Rh5Fe4Mg (space group P4/mmm, No. 123), (110) facet, slab thickness = 8.4 Å / HSE / calculated bandgap energy 0.00 eV
AuLaSTe (space group R-3m, No. 166), nanosheet, 2 ML / HSE06+D3(BJ) (remark: doubtful) / calculated minimum direct band gap 0.327 eV
Co4Cr5Mn3Ge4 (space group P-43m, No. 215) / MS-PBEl (remark: doubtful) / near-Fermi-level density of states (DOS, window half-width ≈ 0.4 eV) 0.339 states/eV per atom / spin polarization around the Fermi energy 93.22 % / maximum local spin moment 3.131 Bohr magnetons
beta-MoZnO4, Mg_Mo, 1/4 substitution / HSE (remark: doubtful: it includes the strain energy of another functional's geometry) / ΔE_sub 7.99 eV
CoTiSi4 (space group R-3m, No. 166), (11-20) facet, slab thickness = 9.0 Å / optB86b-vdW / near-Fermi-level density of states (DOS, window half-width ≈ 0.2 eV) 0.543 states/eV per atom
Hg4Pd3Zr (space group I4/mmm, No. 139) / GGA-PBEsol / polycrystalline transverse sound velocity 1.342 km s⁻¹ / Debye temperature ΘD from the average sound velocity 171.9 K
Ca4Sr2Ba (space group P3m1, No. 156) / PET-MAD-S 1.6 (machine-learned potential) / G_Hill 7.97 GPa / Hill Young's modulus EH 19.79 GPa / C11 22.75 GPa / C12 10.08 GPa / C13 3.90 GPa / C33 33.74 GPa
AlIn7Sb8 (space group P1, No. 1), V_Sb (q = 0) (site 4 of 8), 32-site supercell, all Δμ = 0 relative to the elemental phases / GGA-PBEsol (remark: doubtful) / defect formation energy 2.51 eV
MgZnSe2 (space group P3m1) / r²SCAN / unit-cell parameter a 4.097 angstrom / unit-cell edge length c 20.16 angstrom
Ni7GaAs2 (space group I4/mmm) / PET-OMat-S (machine-learned potential) / C44 86.64 GPa / isotropic Poisson ratio (VRH) 0.353 / longitudinal sound speed in the polycrystalline material 5.284 km s⁻¹ / polycrystalline transverse sound velocity 2.517 km s⁻¹ / Debye temperature ΘD from the average sound velocity 361.7 K
Pt (space group Fm-3m, No. 225), (311) facet, slab thickness = 5.9 Å / DFT-LDA / near-Fermi-level density of states (DOS, window half-width ≈ 0.2 eV) 1.236 states/eV per atom
Y4CSn2 (space group I4/mmm), Ga substituting for Sn, 1 in 10 / r²SCAN / unit-cell parameter a 4.786 angstrom / unit-cell edge length c 15.87 angstrom / average distance from the dopant site to its 9 nearest neighbors 3.254 angstrom / ΔV/V (per-atom volumes) -0.578 %
AlRhCl6, Pt_Rh in a sheet, 1/4 substitution / r²SCAN+rVV10 / electron affinity (EA) 5.26 eV
AlBr4 (space group P-1, No. 2), Cl_Br (site 2 of 4), 4.17% Cl substitution / r²SCAN+D3(BJ) / unit-cell parameter a 6.750 angstrom / b-axis lattice constant 7.108 angstrom / unit-cell edge length c 7.357 angstrom / mean dopant–nearest-neighbour distance 2.102 angstrom / ΔV/V (per-atom volumes) -0.681 %
GaAgMgBa (space group R3m, No. 160), Mg_Ba (q = 0), 32-site supercell, all Δμ = 0 relative to the elemental phases / HSE (remark: doubtful: it includes the strain energy of another functional's geometry) / defect formation energy 1.06 eV
IrTaCa (space group P4/nmm, No. 129), (101) facet, slab thickness = 3.7 Å / PET-OMAD-S (machine-learned potential) / specific surface energy 1.54 J/m^2
ZrRuSi (space group Cc) / r²SCAN / unit-cell parameter a 9.970 angstrom / b-axis lattice constant 11.53 angstrom / unit-cell edge length c 6.689 angstrom
BaCaSn2O6 (space group Pmn21) / HSE / calculated widest gap in the density of states around EF 3.412 eV / calculated HOMO-LUMO energy gap ΔEHL 3.412 eV
Co2ZrY (space group P4/mmm, No. 123), (110) facet, slab thickness = 4.5 Å / HSE12s / magnetization M 0.38 μ_B/atom
SrB2C2 (space group P4/mbm, No. 127), (100) facet, slab thickness = 8.1 Å / r²SCAN / electron affinity (EA) 3.19 eV
Mg3Ir2Ag (space group P4/mmm), (110) surface, 11.2 Å film / GGA-PBEsol / vacuum work function 4.41 eV
Mn23C6 (space group Fm-3m, No. 225), Cu_Mn (12-fold site), 1/23 substitution / MACE-MPA-0 (machine-learned potential) / ΔE_sub 1.00 eV
SnGeSe4 (space group P1, No. 1) / HSE / calculated bandgap energy 2.27 eV
GaNi4La2Si3 (space group P-4m2, No. 115), Ga_Ni (q = 0) (site 2 of 3), 30-site supercell, all Δμ = 0 relative to the elemental phases / r²SCAN+rVV10 (remark: doubtful: it includes the strain energy of another functional's geometry) / defect formation energy 0.13 eV
Zr4CoPt (space group P4/mcc), (101) surface, 6.2 Å film / DFT-LDA (remark: doubtful: it includes the strain energy of another functional's geometry) / specific surface energy 2.21 J/m^2
Sn3Au2 (space group R-3c, No. 167), (10-11) facet, slab thickness = 11.7 Å / HSE (remark: doubtful: it includes the strain energy of another functional's geometry) / specific surface energy 0.44 J/m^2
Si11C (space group P3m1, No. 156), B_C, 1/4 substitution / r²SCAN+SOC / ΔE_sub -1.04 eV
OsKOCl4 (space group C2/m, No. 12), nanosheet, 2 ML / rVV10 / near-Fermi-level density of states (DOS, window half-width ≈ 0.2 eV) 0.692 states/eV per atom
B2 InRh, Si_In, 6.25% Si substitution / PBEsol+DMFT / maximum PM-phase persistent d-shell moment 0.105 Bohr magnetons / maximum instantaneous local moment of a d shell 1.151 Bohr magnetons
Al2Ga2NP3 (space group P3m1, No. 156), P_Ga (q = 0) (next to 1 N), 32-site supercell, all Δμ = 0 relative to the elemental phases / GGA-PBEsol (remark: doubtful) / defect formation energy 1.75 eV
Mg3Pt12Ag (space group P4/mmm), neutral Pt vacancy (site 3 of 5), 32-atom cell / r²SCAN+SOC / near-Fermi-level density of states (DOS, window half-width ≈ 0.4 eV) 0.745 states/eV per atom
AlTa3C2 MAX phase, Si_C, 1/16 substitution / GGA-PBEsol / ΔE_sub 4.02 eV